Computed values

Task: estimate the r2SCAN+U result for IrFeKO₆ in C2.
Answer: shortest Ir–O bond length 1.80 Å, shortest Fe–O bond length 1.83 Å and shortest K–O bond length 2.72 Å

Q: What does r2SCAN meta-GGA give for LaBaON in Pmc2₁?
A: The shortest La–N bond length is 2.32 Å, the shortest La–O bond length is 2.45 Å and the shortest Ba–N bond length is 2.63 Å.

Task: estimate the r2SCAN meta-GGA result for Pd₃Hf₂ in C2/m.
Answer: shortest Hf–Pd bond length 2.76 Å

Q: What does r2SCAN meta-GGA give for Ru₃ScB₄ in Cmcm?
A: The B–B nearest-neighbor distance is 2.00 Å, the shortest Ru–B bond length is 2.18 Å and the shortest Sc–B bond length is 2.60 Å.

Task: estimate the r2SCAN+U result for RaEu2NiO5 in Immm.
Answer: shortest Ni–O bond length 1.92 Å, shortest Eu–O bond length 2.33 Å and shortest Ra–O bond length 2.95 Å

Q: What does r2SCAN meta-GGA give for Cu₄LaSi₂ in Cmmm?
A: The shortest Cu–Si bond length is 2.38 Å and the shortest La–Cu bond length is 3.18 Å.

Task: estimate the r2SCAN meta-GGA result for SnNi₅Pr in P6₃/mmc.
Answer: Ni–Ni nearest-neighbor distance 2.45 Å, shortest Ni–Sn bond length 2.59 Å and shortest Pr–Ni bond length 2.83 Å

Q: What does r2SCAN meta-GGA give for NdSO₄Cl in P2₁/c?
A: The shortest S–O bond length is 1.45 Å, the shortest Nd–O bond length is 2.40 Å and the shortest Nd–Cl bond length is 2.88 Å.

Q: What does r2SCAN meta-GGA give for IrZn₂CuO₆ in P2₁/c?
A: The shortest Cu–O bond length is 1.81 Å, the shortest Ir–O bond length is 1.91 Å and the shortest Zn–O bond length is 1.99 Å.

Task: estimate the r2SCAN+rVV10 result for BiPtBaSb in Cmcm.
Answer: shortest Pt–Sb bond length 2.62 Å, shortest Pt–Bi bond length 2.80 Å and shortest Ba–Bi bond length 3.65 Å

Q: What does r2SCAN+rVV10 give for La₅PTe₅ in C2/m?
A: The shortest La–P bond length is 3.00 Å and the shortest La–Te bond length is 3.14 Å.

Task: estimate the r2SCAN meta-GGA result for Ni₁₀DySi₂ in P4/nmm.
Answer: shortest Ni–Si bond length 2.29 Å, Ni–Ni nearest-neighbor distance 2.37 Å and shortest Dy–Ni bond length 2.87 Å

Task: estimate the r2SCAN meta-GGA result for IrV₃Nb₂ in P6₃/mmc.
Answer: V–V nearest-neighbor distance 2.43 Å, shortest V–Ir bond length 2.57 Å and shortest Nb–V bond length 2.93 Å

Task: estimate the r2SCAN meta-GGA result for ordered Sr₀.₅Ca₁.₅Pb in Pmc2₁.
Answer: shortest Ca–Pb bond length 3.15 Å and shortest Sr–Pb bond length 3.45 Å

Q: What does r2SCAN meta-GGA give for Pd₂BaP₃ in P2₁/c?
A: The P–P nearest-neighbor distance is 2.19 Å, the shortest Pd–P bond length is 2.31 Å and the shortest Ba–P bond length is 3.17 Å.

Task: estimate the r2SCAN meta-GGA result for Ti₃Hf₂Si₄ in P2₁/c.
Answer: Si–Si nearest-neighbor distance 2.40 Å, shortest Ti–Si bond length 2.50 Å and shortest Hf–Si bond length 2.70 Å

Q: What does r2SCAN meta-GGA give for Sc₆AgS₄ in Cmcm?
A: The shortest Sc–S bond length is 2.54 Å and the shortest Ag–Sc bond length is 2.83 Å.

Task: estimate the r2SCAN+rVV10 result for C₂H₆N₂O₂ in P2₁/c.
Answer: shortest H–O bond length 0.99 Å, shortest H–N bond length 1.01 Å, shortest C–H bond length 1.09 Å and shortest C–O bond length 1.26 Å

Task: estimate the r2SCAN meta-GGA result for Ga₂Au₂La in P4/nmm.
Answer: shortest Au–Ga bond length 2.52 Å and shortest La–Ga bond length 3.40 Å

Q: What does r2SCAN meta-GGA give for CsAgAc2F8 in P2/m?
A: The shortest Ag–F bond length is 2.28 Å, the shortest Ac–F bond length is 2.46 Å and the shortest Cs–F bond length is 2.91 Å.

Q: What does r2SCAN meta-GGA give for Ga₂La₃Si in Pnma?
A: The shortest Ga–Si bond length is 2.55 Å, the shortest La–Si bond length is 3.10 Å and the shortest La–Ga bond length is 3.17 Å.

Task: estimate the r2SCAN meta-GGA result for Ir₃FeLa₂P₄ in P4̄m2.
Answer: shortest Ir–P bond length 2.36 Å, shortest Fe–P bond length 2.44 Å and shortest La–P bond length 3.12 Å

Q: What does r2SCAN meta-GGA give for YPdSb in P63mc?
A: The shortest Pd–Sb bond length is 2.76 Å and the shortest Y–Pd bond length is 2.91 Å.

Q: What does r2SCAN+rVV10 give for C₈H₂₀Cu₃N₂O₁₄P₄ in P1̄?
A: The shortest H–O bond length is 0.99 Å, the shortest N–H bond length is 1.04 Å, the shortest H–C bond length is 1.09 Å, the shortest C–O bond length is 1.44 Å, the shortest P–O bond length is 1.52 Å and the shortest Cu–O bond length is 1.91 Å.

Task: estimate the r2SCAN meta-GGA result for Pd₃Mg₂Sc₃ in Immm.
Answer: shortest Mg–Pd bond length 2.77 Å and shortest Sc–Pd bond length 2.77 Å

Q: What does r2SCAN meta-GGA give for La₅Sb in Cmmm?
A: The La–La nearest-neighbor distance is 3.52 Å and the shortest La–Sb bond length is 3.52 Å.

Q: What does r2SCAN meta-GGA give for GdYO₄H₂ in Pm?
A: The shortest O–H bond length is 0.96 Å, the shortest Y–O bond length is 2.27 Å and the shortest Gd–O bond length is 2.29 Å.

Q: What does r2SCAN+rVV10 give for SrCaPd in P21/m?
A: The Pd–Pd nearest-neighbor distance is 2.83 Å, the shortest Ca–Pd bond length is 2.93 Å and the shortest Sr–Pd bond length is 3.12 Å.

Q: What does r2SCAN+rVV10 give for Cs3HgBr5 in Pnma?
A: The shortest Hg–Br bond length is 2.60 Å and the shortest Cs–Br bond length is 3.47 Å.

Task: estimate the r2SCAN meta-GGA result for Zn₅Zr in Cmmm.
Answer: Zn–Zn nearest-neighbor distance 2.54 Å and shortest Zr–Zn bond length 2.80 Å

Q: What does r2SCAN meta-GGA give for Sr2LaTaO6 in P21/c?
A: The shortest Ta–O bond length is 2.00 Å, the shortest La–O bond length is 2.38 Å and the shortest Sr–O bond length is 2.50 Å.

Q: What does r2SCAN+rVV10 give for GaK₂Sb₂ in Pnma?
A: The shortest Ga–Sb bond length is 2.57 Å and the shortest K–Sb bond length is 3.46 Å.